Calculations on a Pt_Mg center in B1 MgO (charge 0, spin 1, about Oh symmetry, nucleus: Mg with 6 O at 2.10 to 2.12 Å, 2.99 Å from the atom with the most spin, mean of 12 alike) with HSE (remark: the isotropic part lacks core polarization) yield an isotropic hyperfine constant a(²⁵Mg) of 0.38 MHz and a ²⁵Mg axial hyperfine parameter b (A∥ = a + 2b) of -0.12 MHz. With r²SCAN on HSE06 geometries, we obtain for the Mg_Hf–V_O pair in ferroelectric orthorhombic HfO2 (charge -1, spin 1/2, on the O site with 3 Hf at a mean 2.10 Å, about C1 symmetry, nucleus: Mg with 6 O at 2.10 to 2.47 Å, part of the defect, 3.95 Å from the atom with the most spin) (remark: the electron may be partly the host's own; the isotropic part lacks core polarization) an isotropic hyperfine constant a(²⁵Mg) of -12.1 MHz and a ²⁵Mg axial hyperfine parameter b (A∥ = a + 2b) of -0.92 MHz.